We ran transition-state theory on optB88-vdW//r2SCAN+rVV10 on bis(ethylcyclopentadienyl)ruthenium adsorbed on a full inhibitor layer of methanesulfonic acid (bound by MeSO3H → CH3SO3* + ½ H2; 5.7 per nm²) on bare Ru(0001) surface (1.57 nm² cell) (remark: not checked against measurements; the reference layer relaxed to a lower form; with estimated vibrations) and found that its Arrhenius desorption activation energy of the intact molecule at 250 °C is 0.87 eV, its log10 of the molecular desorption rate constant in s⁻¹ at 150 °C is 7.9, its log10 of the molecular desorption rate constant in s⁻¹ at 250 °C is 9.9 and its log10 of the molecular desorption rate constant in s⁻¹ at 350 °C is 11.2.

When benzaldehyde adsorbed on SiOCH, modeled as methylated amorphous SiO2 with 2.8 Si-CH3 and 1.4 OH per nm² (1.45 nm² cell) is calculated with transition-state theory on ωB97M-V//r2SCAN+rVV10 (remark: not checked against measurements; a lower, reacted state exists; one patch of a glass that a learned potential made; the slab may have a lower form), the Arrhenius desorption activation energy of the intact molecule at 250 °C is 0.78 eV, the log10 of the molecular desorption rate constant in s⁻¹ at 150 °C is 8.3, the log10 of the molecular desorption rate constant in s⁻¹ at 250 °C is 10.1, the log10 of the molecular desorption rate constant in s⁻¹ at 350 °C is 11.3 and the log10 of the molecular desorption rate constant in s⁻¹ at 450 °C is 12.1.

We ran transition-state theory on ωB97M-V//r2SCAN+rVV10 on dichlorobis(cyclopentadienyl)hafnium adsorbed on a full inhibitor layer of acetylacetone (enol) (bound by Hacac + OH* → C5H7O2* + H2O; 3.3 per nm²), less one molecule per cell, on amorphous HfO2 film surface with an areal OH density of 6.7/nm² (1.19 nm² cell) (remark: not checked against measurements; one patch of a glass that a learned potential made; with estimated vibrations) and found that its Arrhenius desorption activation energy of the intact molecule at 250 °C is 0.67 eV, its log10 of the molecular desorption rate constant in s⁻¹ at 150 °C is 9.7, its log10 of the molecular desorption rate constant in s⁻¹ at 250 °C is 11.2 and its log10 of the molecular desorption rate constant in s⁻¹ at 350 °C is 12.2.

When tricarbonyl(cycloheptatriene)molybdenum adsorbed on a full inhibitor layer of acetylacetone (enol) (bound by Hacac + NH2* → C5H7O2* + NH3; 3.4 per nm²) on amorphous Si3N4 with 4.3 NH2 and 4.3 NH per 100 Å² of surface (1.16 nm² cell) is calculated with transition-state theory on HSE06-D3(BJ)//r2SCAN+rVV10 (remark: not checked against measurements; one patch of a glass that a learned potential made; the slab has a lower form; with estimated vibrations), the Arrhenius desorption activation energy of the intact molecule at 250 °C is 0.54 eV, the log10 of the molecular desorption rate constant in s⁻¹ at 150 °C is 11.5 and the log10 of the molecular desorption rate constant in s⁻¹ at 250 °C is 12.8.

We ran transition-state theory on r2SCAN+rVV10 on HfCl4 adsorbed on a full inhibitor layer of 1,2,4-triazole (bound by triazole → C2H3N3*; 2.7 per nm²) on bare W(110) surface (1.48 nm² cell) (remark: not checked against measurements; with estimated vibrations) and found that its Arrhenius desorption activation energy of the intact molecule at 250 °C is 1.60 eV, its base-10 logarithm of the Arrhenius A factor for non-dissociative desorption in s⁻¹ at 250 °C is 18.3, its log10 of the molecular desorption rate constant in s⁻¹ at 150 °C is -0.7, its log10 of the molecular desorption rate constant in s⁻¹ at 250 °C is 2.9 and its log10 of the molecular desorption rate constant in s⁻¹ at 350 °C is 5.4.

We ran transition-state theory on r2SCAN+rVV10 on MoCl5 adsorbed on a full inhibitor layer of methanethiol (bound by MeSH → CH3S* + ½ H2; 6.2 per nm²), less one molecule per cell, on clean TiN(100) (1.78 nm² cell) (remark: not checked against measurements; it binds more strongly between the inhibitors; its electronic state is in doubt; the adsorbed precursor is ionized, so this holds only at about one per cell; with estimated vibrations) and found that its Arrhenius desorption activation energy of the intact molecule at 400 °C is 1.37 eV, its base-10 logarithm of the Arrhenius A factor for non-dissociative desorption in s⁻¹ at 400 °C is 16.8, its log10 of the molecular desorption rate constant in s⁻¹ at 250 °C is 3.6, its log10 of the molecular desorption rate constant in s⁻¹ at 400 °C is 6.6 and its log10 of the molecular desorption rate constant in s⁻¹ at 550 °C is 8.4.

We ran transition-state theory on r2SCAN+rVV10 on MoO2Cl2 adsorbed on a full inhibitor layer of ethanol (bound by EtOH + OH* → C2H5O* + H2O; 5.4 per nm²), less one molecule per cell, on amorphous Al2O3 film surface with an areal OH density of 7.2/nm² (1.11 nm² cell) (remark: not checked against measurements; one patch of a glass that a learned potential made; the slab has a lower form; with estimated vibrations) and found that its Arrhenius desorption activation energy of the intact molecule at 400 °C is 0.94 eV, its base-10 logarithm of the Arrhenius A factor for non-dissociative desorption in s⁻¹ at 400 °C is 18.4, its log10 of the molecular desorption rate constant in s⁻¹ at 250 °C is 9.3, its log10 of the molecular desorption rate constant in s⁻¹ at 400 °C is 11.3 and its log10 of the molecular desorption rate constant in s⁻¹ at 550 °C is 12.6.